hexagonal V2AlC(0001)/rhombohedral Bi4Se3(0001) by r²SCAN+rVV10 => interfacial work of separation 3.01 J m-2, shortest interatomic distance across the interface 2.41 angstrom, contact potential -0.06 eV
monoclinic MgV2O6(10-1)/monoclinic La2SiO5(010) by r²SCAN+rVV10 => interfacial work of separation 1.05 J m-2, shortest interatomic distance across the interface 1.84 angstrom, potential step due to the interface dipole 1.35 eV